First-principles data

GaBr3Cl6 in R-3 by r²SCAN+rVV10 -> calculated density 3.27 g/cm³, signed distance to the hull of all other phases (positive above) 46 meV/atom
RuSbP in Pmn21 by r²SCAN+rVV10 -> calculated density 7.91 g/cm³, cohesive energy 4.78 eV per atom
wurtzite-derived BeSiN2 by DFT (r2SCAN) -> calculated density 3.24 g/cm³, signed distance to the hull of all other phases (positive above) -143 meV/atom, cohesive energy 5.91 eV per atom; vs observed: density = 3.24 g/cm³ (298 K, X-ray)
chalcopyrite ZnGeAs2 in I-42d by r²SCAN+rVV10 -> calculated density 5.37 g/cm³, signed distance to the hull of all other phases (positive above) -65 meV/atom, cohesive energy 3.18 eV per atom; vs observed: density = 5.32 g/cm³ (chalcopyrite)
AgZnF3 in Pm-3m by DFT (r2SCAN) -> calculated density 6.04 g/cm³, signed distance to the hull of all other phases (positive above) 33 meV/atom, cohesive energy 3.39 eV per atom
ScAlO3 in C2/m by DFT (r2SCAN) -> calculated density 3.55 g/cm³, signed distance to the hull of all other phases (positive above) 30 meV/atom, cohesive energy 6.78 eV per atom; vs observed: ScAlO3 (perovskite, Pnma): density = 4.28 g/cm³
OsCu2Be3 in P-3m1 by DFT (r2SCAN) -> calculated density 9.48 g/cm³, signed distance to the hull of all other phases (positive above) 109 meV/atom, cohesive energy 4.66 eV per atom, DOS at the Fermi level 0.33 per eV per atom
CsLa2Te3 in P-3m1 by BEEF-vdW -> calculated density 5.33 g/cm³, DOS at the Fermi level 0.48 per eV per atom
Rb2PoO3 in P21/c by DFT (r2SCAN) -> calculated density 5.39 g/cm³, signed distance to the hull of all other phases (positive above) -130 meV/atom, cohesive energy 3.48 eV per atom
CsFeAl2 in P4/nmm by DFT (PBEsol) -> calculated density 3.58 g/cm³, DOS at the Fermi level 1.07 per eV per atom
CaYHg2 in Fm-3m by DFT (PBEsol) -> calculated density 8.85 g/cm³, DOS at the Fermi level 0.60 per eV per atom
KAlF4 in P4/mbm by DFT (r2SCAN) -> calculated density 3.03 g/cm³, signed distance to the hull of all other phases (positive above) -4 meV/atom, cohesive energy 4.97 eV per atom
NaWB3O8 in P1 by DFT (r2SCAN) -> calculated density 3.66 g/cm³, cohesive energy 6.32 eV per atom
Pt(CN)2 in Amm2 by DFT (r2SCAN) -> calculated density 4.56 g/cm³, cohesive energy 5.90 eV per atom
ZnSb2O3Cl2 in Pnma by r²SCAN+rVV10 -> calculated density 4.69 g/cm³, signed distance to the hull of all other phases (positive above) -25 meV/atom, cohesive energy 3.78 eV per atom
ScP3O8F2 in P1 by DFT (r2SCAN) -> calculated density 2.57 g/cm³, signed distance to the hull of all other phases (positive above) -8 meV/atom, cohesive energy 5.53 eV per atom
Th2SnO2 in I4/mmm by DFT (PBEsol) -> calculated density 10.13 g/cm³, DOS at the Fermi level 0.16 per eV per atom
LaCo2NiB2 in Cmmm by DFT (PBEsol) -> calculated density 8.35 g/cm³, DOS at the Fermi level 0.36 per eV per atom
211 MAX phase Ti2AlC by r²SCAN+rVV10 -> calculated density 4.06 g/cm³, signed distance to the hull of all other phases (positive above) -11 meV/atom, cohesive energy 6.12 eV per atom, DOS at the Fermi level 0.31 per eV per atom; vs observed: density = 4.11 g/cm³ (theoretical density from lattice parameters)
Ca2Si2Br in R-3m by r²SCAN+rVV10 -> calculated density 3.11 g/cm³, cohesive energy 4.10 eV per atom, DOS at the Fermi level 0.307 per eV per atom
Li2PdH2 in I4/mmm by DFT (r2SCAN) -> calculated density 4.15 g/cm³, signed distance to the hull of all other phases (positive above) -37 meV/atom, cohesive energy 2.85 eV per atom, DOS at the Fermi level 0.07 per eV per atom
HgMoO4 in I41/amd by r²SCAN+D4 -> calculated density 6.75 g/cm³
Na3(SeO4)F in P-43m by DFT (r2SCAN) -> calculated density 3.07 g/cm³, signed distance to the hull of all other phases (positive above) 38 meV/atom, cohesive energy 3.78 eV per atom
BiThO2(IO4) in Pc by r²SCAN+D4 -> calculated density 8.35 g/cm³, signed distance to the hull of all other phases (positive above) 75 meV/atom